First-principles data

Compound & Space group & Method & Result \\
\hline
Zn3InScO6 & R3m & SevenNet-0 (machine-learned potential) & VRH shear modulus G 44.17 GPa; Young's modulus (Voigt–Reuss–Hill average) 119.8 GPa; c$_{11}$ 213.6 GPa; c$_{12}$ 133.0 GPa; c$_{13}$ 87.30 GPa; c$_{33}$ 207.1 GPa \\
BaCaZr$_2$O$_6$ & Fm-3m & SevenNet-0 (machine-learned potential) & VRH shear modulus G 86.68 GPa; Young's modulus (Voigt–Reuss–Hill average) 219.3 GPa; c$_{11}$ 303.4 GPa; c$_{12}$ 81.76 GPa; c$_{44}$ 73.48 GPa; Hill-averaged Poisson ratio 0.265 \\
HgO & R3m & MACE-MPA-0 (machine-learned potential) & VRH shear modulus G 5.25 GPa; Young's modulus (Voigt–Reuss–Hill average) 15.41 GPa; c$_{11}$ 83.29 GPa; c$_{12}$ 80.72 GPa; c$_{44}$ 12.02 GPa; total energy per atom referenced to the zinc-blende (B3) structure 0.00 meV per atom \\
Mg$_2$Cd$_2$SeTe$_3$ & Pmmm & PET-OMat-S (machine-learned potential) & VRH shear modulus G 26.77 GPa; Young's modulus (Voigt–Reuss–Hill average) 67.83 GPa; Hill-averaged Poisson ratio 0.267; longitudinal sound speed in the polycrystalline material 3.831 km s⁻¹; polycrystalline transverse sound velocity 2.160 km s⁻¹; Debye temperature from elastic constants 239.7 K \\